Computed values

Formula; System; Theory; Remark; Reaction energy relative to the bare film per pair of charges added to the surfaces, with uptake of H₂O (negative if favorable) [eV]
unsupported (0001) nanosheet of 6 cation layers taken from the wurtzite polymorph of AlN (P6_3mc); OH⁻/H⁺ adsorbed on the positive/negative polar surface, 1 of each per 2×2 supercell of area 33 Å²; r²SCAN on r²SCAN+rVV10 geometries; "not checked against measurements; unsure, as the film's gap is nearly or fully closed in r2SCAN+rVV10; includes the effect of the field from its faces' net charge; the bare film is only metastable; it may have no barrier to the lower form; only metastable"; -6.296